Simulation summary

compound & case & theory & remark & result \\
\hline
the aqueous cleavage of the Si-N bond of Si(NH2)2F-NHSiH3 (a cluster model of silicon nitride) by acid hydrolysis with H3O⁺ & 3 further explicit waters, etchant at 1 mol/L, associative path & ωB97M-V/SMD//B3LYP-D4 & this method missed its lab check & electronic energy of the post-reaction complex with respect to the separated reactants -184.1 kJ mol⁻¹ \\
gaseous BH2Et & name: ethylborane & ωB97X-D3(BJ) & - & Hirshfeld charge of the boron atom 0.17 e; q_Hirshfeld of each terminal H on the central B -0.06 e; Hirshfeld charge on the ethyl group -0.05 e \\